Simulation summary

formula	method	remark	electron barrier [eV]	hole barrier [eV]
Ta (100) contact on Bi2TeO6 (010)	r²SCAN+rVV10 with HSE06 band edges	this method failed a lab check: a barrier's change between two metals on one substrate	0.698	2.27
TaNi3 (010) contact on LaCuO2 (11-20)	r²SCAN+rVV10 with HSE06 band edges	this method failed a lab check: a barrier's change between two metals on one substrate	1.01	2.80
Fm-3m NbN(100) on I-42m Cu2CdSnTe4(001)	r²SCAN+rVV10 with HSE06 band edges	this method failed a lab check: a barrier's change between two metals on one substrate	0.0270	0.485
TaO2 (110) contact on hexagonal CdS (11-20), fit 2	r²SCAN+rVV10 with HSE06 band edges	this method failed a lab check: a barrier's change between two metals on one substrate	0.384	1.81
Sc deposited on AlGaAs2 (110)	r²SCAN with HSE06 band edges	this method failed a lab check: a barrier's change between two contacts on one III–V crystal; this method failed a lab check: a barrier's change between two nitrides or other such compounds on Si or Ge	0.602	1.14
Y5Si3 (0001) contact on AlPO4 (0001)	r²SCAN+rVV10 with HSE06 band edges	this method failed a lab check: a barrier's change between two metals on one substrate	1.76	6.08
Os deposited on Cd2SeTe (001)	r²SCAN with HSE06 band edges	this method failed a lab check: a barrier's change between two contacts on one III–V crystal; this method failed a lab check: a barrier's change between two nitrides or other such compounds on Si or Ge	0.131	0.966
MoP (10-11) contact on GaSb (110)	r²SCAN+rVV10 with HSE06 band edges	this method failed a lab check: a barrier's change between two metals on one substrate	0.363	0.251